First-principles data

Calculations on CuNiBr3Cl (space group No. 7) with a study of an altermagnet's splitting in HSE06 (with r2SCAN+U+rVV10's k-mesh correction) (remark: from a coarse k-mesh) yield a mean altermagnetic splitting in HSE06 of 0.048 eV.
With a study of an altermagnet's splitting in HSE06 (with r2SCAN+U's k-mesh correction), we obtain for the thallium iron fluoride TlFeF4 (space group No. 15) a mean altermagnetic splitting in HSE06 of 0.067 eV.
Calculations on the beryllium cobalt oxide BeCoO2 (space group No. 92) with a test of r2SCAN+U's magnetic order (no splitting calculated) yield a mean altermagnetic splitting in HSE06 of 0.000 eV.
Calculations on Ca2MnOsO6 (space group P21/c) with a study of an altermagnet's splitting in HSE06 (with r2SCAN's k-mesh correction) yield a mean altermagnetic splitting in HSE06 of 0.028 eV.
With a test of r2SCAN's magnetic order (no splitting calculated), we obtain for β-MnO2 (space group No. 136) a mean altermagnetic splitting in HSE06 of 0.000 eV.
With a study of an altermagnet's splitting in HSE06 (with r2SCAN+rVV10's k-mesh correction), we obtain for the cesium cadmium manganese sulfide Cs2CdMn2S4 (space group No. 134) (remark: from a coarse k-mesh) a mean altermagnetic splitting in HSE06 of 0.052 eV.
With a study of an altermagnet's splitting in HSE06 (with r2SCAN+U+rVV10's k-mesh correction), we obtain for the indium chromium chloride InCrCl3 (space group No. 9) (remark: from a coarse k-mesh) a mean altermagnetic splitting in HSE06 of 0.064 eV.
Calculations on the rhenium chloride ReCl4 (space group No. 18) with a test of r2SCAN+rVV10's magnetic order (no splitting calculated) yield a mean altermagnetic splitting in HSE06 of 0.000 eV.
With a test of r2SCAN+U's magnetic order (no splitting calculated), we obtain for double perovskite La2NiRuO6 a mean altermagnetic splitting in HSE06 of 0.000 eV.
With a test of r2SCAN+U+rVV10's magnetic order (no splitting calculated), we obtain for the cesium cobalt chloride Cs2CoCl5 (space group No. 123) a mean altermagnetic splitting in HSE06 of 0.000 eV.
With a test of r2SCAN+U+rVV10's magnetic order (no splitting calculated), we obtain for Mn2O3(OH) (space group No. 4) a mean altermagnetic splitting in HSE06 of 0.000 eV.
Calculations on 2H-BaMnO3 (space group No. 194) with a test of r2SCAN's magnetic order (no splitting calculated) yield a mean altermagnetic splitting in HSE06 of 0.000 eV.
With a study of an altermagnet's splitting in HSE06 (with r2SCAN+U's k-mesh correction), we obtain for ZnMn2OF4 (space group No. 44) (remark: from a coarse k-mesh) a mean altermagnetic splitting in HSE06 of 0.028 eV.
With a study of an altermagnet's splitting in HSE06 (with r2SCAN's k-mesh correction), we obtain for the vanadium fluoride VF4 (space group No. 14) a mean altermagnetic splitting in HSE06 of 0.012 eV.
Calculations on the lithium nickel oxide LiNiO2 (space group No. 14) with a test of r2SCAN+U's magnetic order (no splitting calculated) yield a mean altermagnetic splitting in HSE06 of 0.000 eV.
Calculations on Fe2S3 (space group Cc) with a test of r2SCAN's magnetic order (no splitting calculated) yield a mean altermagnetic splitting in HSE06 of 0.000 eV.